## Ba1 Hf1 O6 Sn1 Zr1 in #160
MACE-MPA-0 (machine-learned potential) results
lowest optical phonon frequency at Γ (imaginary shown as negative): 49.96 1/cm

## Al2 F8 K1 Rb1 in #65
SevenNet-0 (machine-learned potential) results
lowest optical phonon frequency at Γ (imaginary shown as negative): -32.94 1/cm

## cubic VFeSb
DFT (LDA) results
lowest optical phonon frequency at Γ (imaginary shown as negative): 227.4 1/cm

## L12 Fe3Pt in Pm-3m
DFT-PBE results
lowest optical phonon frequency at Γ (imaginary shown as negative): 127.8 1/cm